With DFT (LDA), we obtain for Ga-site Ir (Ir_Ga) in GaAs (gallium monoarsenide) (1 in every 16 substituted) (remark: doubtful: it includes the strain energy of another functional's geometry) a ΔE_sub of 2.7 eV.
Calculations on Sn-site Bi (Bi_Sn) (next to 4 S and 2 Se) in Sn2Hf2S7Se (#6) (1 in every 4 substituted) with PET-OMat-S (machine-learned potential) (remark: doubtful: it includes the strain energy of another functional's geometry) yield a ΔE_sub of 0.9 eV.
With DFT-HSE06, we obtain for Sn-site In (In_Sn) (site 2 of 3) in SnGe (#2) (1 in every 12 substituted) a ΔE_sub of 0.4 eV.
Calculations on As substituting for Te (site 2 of 2) in Cd4STe3 (Amm2) (1 in 12) with AM05 (remark: doubtful: it includes the strain energy of another functional's geometry) yield a ΔE_sub of 1.4 eV.